DFT results

formula & case & functional & remark & base-10 logarithm of the reverse rate constant (s⁻¹) including zero-point energy at 125 °C & base-10 logarithm of the reverse rate constant (s⁻¹) including zero-point energy at 400 °C \\
\hline
a Ga dangling bond (backed by three N) near the interface of Al2SiO5 on GaN(0001) & 0.9 Å into the GaN from interface 1, the Ga face, (0001), of GaN against Al2SiO5, total charge 0, reaction: Ga• + HF → Ga-F + H & RPBE + transition-state theory with a kT/h prefactor & one path at one site in one model; not checked against measurements & 5.1 & 8.5 \\